DFT results

According to r²SCAN, Ca3FeRhO6 (R-3c) (temperature: 300) (remark: without scattering by spins) has a lattice thermal conductivity along the most conductive direction at 300 K (BTE, r2SCAN) of 5.52 W/m·K, an average lattice thermal conductivity κL at 300 K without isotope scattering (Boltzmann transport equation, r2SCAN) of 4.02 W/m·K, an a-axis lattice thermal conductivity at 300 K (r2SCAN, phonon BTE) of 3.25 W/m·K, a lattice thermal cond. κ_latt ∥ b (T = 300 K, r2SCAN, Boltzmann eq.) of 3.25 W/m·K and a κL along c at 300 K (r2SCAN-BTE) of 5.52 W/m·K.

According to r²SCAN, La4O4SeS2 (Amm2) has a lattice thermal conductivity along the most conductive direction at 300 K (BTE, r2SCAN) of 8.03 W/m·K.

According to r²SCAN, GaAl2P3 (Cc) has a lattice thermal conductivity along the most conductive direction at 300 K (BTE, r2SCAN) of 40.10 W/m·K.

According to r2SCAN+rVV10, Sr4ZrN4 (P-1) has a lattice thermal conductivity along the most conductive direction at 300 K (BTE, r2SCAN) of 3.31 W/m·K.